Calculated properties

Within PBEsol+DMFT, platinum substituting for lithium (PtLi) in Na₂Li₂RuO₄ (space group C2/m, #12) (1 out of 6) (remark: not the ground state) is found to have a largest long-lived d-shell local moment in the paramagnetic state of 2.472 μB and a maximum short-time (τ = 0) d-shell moment of 2.754 μB.
Within DFT (PBEsol), lithium substituting for mercury (LiHg) in Ag₂HgSnTe₄ (space group I4̄2m, #121) (1 out of 4) is found to have a calculated energy gap between occupied and unoccupied states of 0.000 eV.
Within OFR2, sodium substituting for potassium (NaK) in B1 potassium bromide (1 out of 16) is found to have an energy of substitution of 0.5 eV.
An atomically thin sheet of WO₂Cl₂ (tungsten dichloride dioxide) was studied in HISS, where its electron affinity equals 5.9 eV.
Within MACE-MPA-0 (machine-learned potential), molybdenum substituting for zirconium (MoZr) (7-fold site) in Zr₃CoSi₃ (space group C2/m, #12) (1 out of 18) is found to have an energy of substitution of 1.8 eV.
The (001) surface of SrLaAu3 (space group Cmcm) (4.6 Å film) was studied in r2SCAN meta-GGA, where its DOS within ~0.2 eV of E_F equals 0.673 states/eV per atom.
Within DFT (PBEsol), a (112̄0)-oriented surface of Ti₄AlC₂S (space group P6̄m2, #187) (6.2 Å thick) is found to have an electron work function of 3.6 eV.
Within HSE06 hybrid DFT, the neutral tellurium vacancy (VTe) (site 2 of 4) in ordered Mg₀.₃₇₅Zn₀.₆₂₅Se₀.₅Te₀.₅ (space group Pm, #6) (relative to the pure elements, supercell of 32 atoms) is found to have an E_f of 3.4 eV.
Within SevenNet-0 (machine-learned potential), Nb₅Ru₆Pt (space group Immm, #71) is found to have a volume of 16 Å3/atom.
Within HSE06+D3(BJ), a neutral gallium-on-selenium antisite defect (GaSe) (site 5 of 8) in ordered In₀.₁₂₅Ga₀.₃₇₅Al₀.₅Se (space group P3m1, #156) (cell size N_atoms = 48) is found to have a calculated largest spacing between adjacent energy levels near the Fermi level of 0.507 eV, a calculated energy gap between occupied and unoccupied states of 0.000 eV, a total spin moment m_s of the cell of 1 μB and a maximum site-projected spin moment of 0.168 μB.
HgTeSe₂ (space group C2/m, #12) was studied in MVS (remark: doubtful), where its electron effective mass equals 0.27 m₀.
Manganese substituting for iron (MnFe) in ScFe₄Ga (space group F4̄3m, #216) (1 out of 16) was studied in DFT (PBEsol), where its energy of substitution equals 0.3 eV.
Within DFT (PBEsol), vanadium substituting for germanium in Ag₂ZnGeTe₄ (space group I4̄, #82) (1 out of 4) is found to have an energy of substitution of 0.3 eV.
A (101̄0)-oriented surface of Y₃NiGa₃Si₂ (space group P6̄2m, #189) (11.8 Å thick) was studied in DFT-LDA, where its DOS within ~0.2 eV of E_F equals 0.375 states/eV per atom.
A (111)-oriented surface of L12 DyAl₃ (4.9 Å thick) was studied in r2SCAN meta-GGA, where its magnetic moment equals 1.3 μB per atom.
Ce₂O₂S (space group P3̄m1, #164) was studied in DFT (PBEsol), where its magnetic moment equals 0.4 μB per atom.
Within DFT (PBEsol), RuRh₄Al₅ (space group P4/mmm, #123) is found to have a ΔH_f of -1.0 eV atom⁻¹.
Within r2SCAN meta-GGA, germanium substituting for carbon (GeC) (site 4 of 6) in Zr₂Ta₂AlC₃ (space group P3m1, #156) (1 out of 24) is found to have a DOS within ~0.4 eV of E_F of 0.326 states/eV per atom.
Within DFT (PBEsol), LaPd₄Ge₂ (space group P4₂/mnm, #136) (remark: without LO-TO splitting) is found to have a highest phonon wavenumber at q = 0 (without LO–TO splitting) of 232 cm^-1.
Chlorine substituting for tellurium (ClTe) in ordered HgSe₀.₅Te₀.₅ (space group P4̄m2, #115) (doped with 12.5% chlorine) was studied in r2SCAN meta-GGA, where its cell length a equals 4.525 Å, its lattice parameter c equals 12.73 Å, its average distance from the impurity site to the 4 nearest atoms equals 2.990 Å and its relative change in volume per atom equals 0.381 %.
Ni₃Au₂CuSn₆ (space group P3̄1m, #162) was studied in r2SCAN meta-GGA, where its DOS within ~0.4 eV of E_F equals 0.413 states/eV per atom.
A (001)-oriented surface of CsYbI₃ (space group Pnma, #62) (8.3 Å thick) was studied in HSEsol (remark: 4f levels left out), where its electron affinity equals 2.2 eV.
Within DFT (PBEsol), SrPt₂GaAl (space group I4̄m2, #119) is found to have a lowest zone-centre optic mode frequency (negative when imaginary) of 93.14 cm^-1.
Bromine substituting for tellurium (BrTe) in kawazulite (Bi₂Te₂Se) (1 out of 14) was studied in r2SCAN+D3(BJ), where its calculated largest spacing between adjacent energy levels near the Fermi level equals 0.491 eV and its calculated energy gap between occupied and unoccupied states equals 0.000 eV. Measurements on undoped Bi2Te2Se (R-3m) find a band gap of 0.29 eV (maximum of Bi2Te3-Bi2Se3 solid solutions, near this composition).